Calculated properties

We ran HSE on an N dangling bond (backed by three Ga) with added H near the interface of HfO2 on GaN(0001) (1.3 Å into the GaN from interface 2, the N face, (000-1), of GaN against HfO2) (remark: one site in one model; a lower structure may be missing; not checked against measurements) and found that its binding energy with respect to atomic H (positive = exothermic binding), q = 0 → 0 is 4.66 eV, its binding energy with respect to free atomic hydrogen for a mid-gap Fermi level in GaN (positive means favourable) is 4.54 eV and its H binding energy E_b (free-atom reference, positive if bound, E_F at the GaN CBM) is 2.93 eV.
We ran HISS on a complex of an O vacancy and a Be substitutional on Ga in β-Ga2O3 (C2/m, No. 12) (with the Ga site 4-coordinated by O (⟨d⟩ = 1.84 Å) and the O site 3-coordinated by Ga (⟨d⟩ = 1.91 Å), net spin moment 1 μ_B at q = 0, 0 μ_B at q = -1, q = -1 metastable) (remark: one charge is never the lowest (negative U); such barriers missed their lab check, and real ones can be far lower) and found that its E_b,n (classical, CC diagram, q = 0 before capture) is 0.11 eV.
We ran RPBE ΔSCF on r2SCAN+rVV10 geometries on an N atom (in C6H18N3Si; bonded to 2 C and Si, and to Pd of the surface; one of 2 alike) of reacted SiH(NMe2)3 (split into C6H18N3Si (on Pd) and H (on Pd)) on Pd(111) (clean surface) (coverage 0.95 × 10¹⁴ cm⁻²) (remark: not checked against measurements; other products may be lower) and found that its work-function-corrected N 1s BE shift (adsorbate-free surface Φ added) relative to N coordinated to 2 C and one Si in tris(dimethylamino)silane (TDMAS) vapor is 0.02 eV.
When the reaction BHF2* → BF2* + H* on Pt(111) is calculated with harmonic transition-state theory on rev-vdW-DF2 (remark: this method missed its lab check on barriers; no saddle was found on the path), the log10 of the forward rate constant in s⁻¹ at 200 °C is 13.0, the log10 of the forward rate constant in s⁻¹ at 300 °C is 13.1, the log10 of the forward rate constant in s⁻¹ at 400 °C is 13.1, the log10(k_rev/s⁻¹) at 300 °C, per site at unit coverages is 2.9 and the reactive sticking coefficient at 300 °C (log10) is -0.8.